Computed values

Compound, Space group, Case, Theory, Remark, Result
C6H9NO5S, P21, -, r2SCAN+rVV10, -, hydrostatic pressure coefficient of the energy gap -74.0 meV/GPa; calculated slope of Eg versus the natural logarithm of volume 1.46 eV; calculated aV (lowest direct gap) 1.71 eV; bulk modulus 19.7 GPa
Sc5Sb3N, P63/mcm, 121Sb Mössbauer spectrum, r2SCAN, -, δ(Sb) relative to InSb 1.44 mm/s; signed quadrupole coupling constant (QCC) of Sb -4.79 mm/s; Sb-site Vzz 10.9 ×10²¹ V/m²; quadrupole asymmetry parameter for antimony 0.85
HgCr2S4, Fd-3m, -, r2SCAN, -, Hg-site Vzz 0.00 ×10²¹ V/m²; Cr-site Vzz -1.31 ×10²¹ V/m²; quadrupole asymmetry parameter for chromium 0.00; magnitude of the Cr quadrupole coupling constant 4.73 MHz; highest-frequency Cr NQR line 2.37 MHz; S-site Vzz 4.67 ×10²¹ V/m²
K5SbO4F2, Amm2, 121Sb Mössbauer spectrum, r2SCAN, -, δ(Sb) relative to InSb 6.16 mm/s; signed quadrupole coupling constant (QCC) of Sb 0.72 mm/s; Sb-site Vzz -1.64 ×10²¹ V/m²; quadrupole asymmetry parameter for antimony 0.02
C15H11NO2, P-1, -, r2SCAN+rVV10, -, electron effective mass mn* (density of states) 14 m₀; effective density of states in the conduction band at 300 K 1.3e+21 per cm³; energy separation to the next conduction band 0.02 eV; effective mass (holes) 8.9 m₀; hole DOS effective mass 11 m₀; effective DOS Nv (T = 300 K) 8.8e+20 per cm³
Mg3PtGa3, C2/m, -, r2SCAN, -, single-crystal elastic constant C11 147 GPa; single-crystal elastic constant C12 54.7 GPa; single-crystal elastic constant C13 42.7 GPa; single-crystal elastic constant C22 55.8 GPa; single-crystal elastic constant C23 62.5 GPa; single-crystal elastic constant C33 129 GPa
C11H9BrN2O2, P-1, -, HSE06, -, calculated minimum vertical gap between the valence and conduction bands 3.91 eV; calculated fundamental gap including spin–orbit effects 3.91 eV
CaScSn2, Amm2, -, r2SCAN, -, average volume of calcium atoms by Bader partitioning 14.6 Å³; average volume of scandium atoms by Bader partitioning 14.9 Å³; average volume of tin atoms by Bader partitioning 38.6 Å³
SnHf4Si, P4/mcc, -, r2SCAN, -, formation energy from the elements -0.55 eV/atom
Rb4As2Se5, Cm, -, r2SCAN+rVV10, -, electron effective mass mn* (density of states) 1.8 m₀; effective density of states in the conduction band at 300 K 5.9e+19 per cm³; energy separation to the next conduction band 0.11 eV; effective mass (holes) 3.1 m₀; hole DOS effective mass 6.3 m₀; effective DOS Nv (T = 300 K) 4e+20 per cm³
ScZrSi, P4/nmm, -, r2SCAN, -, imaginary dielectric function ε2 (interband only) at 0.5 eV 38; imaginary dielectric function ε2 (interband only) at 0.75 eV 29; imaginary dielectric function ε2 (interband only) at 1 eV 30; imaginary dielectric function ε2 (interband only) at 1.25 eV 26; imaginary dielectric function ε2 (interband only) at 1.5 eV 20; imaginary dielectric function ε2 (interband only) at 2 eV 20
Ni7Co2, P-31m, -, r2SCAN, "metallic, and in good metals electrons carry most of the heat", K/μ 2.07; longitudinal sound velocity 6.30 km s⁻¹; shear wave velocity 3.42 km s⁻¹; average sound velocity 3.81 km s⁻¹; TD 518 K; κ_min 1.5 W/mK